monoclinic ordered GeSe0.5Te0.5 in Cm, monoclinic
functional: SevenNet-0 (machine-learned potential)
lowest optical-branch frequency at the BZ center (negative for an imaginary mode): 70.05 1/cm

trigonal CS2 in P-3m1, trigonal
functional: DFT-LDA
volume: 13 Å³/atom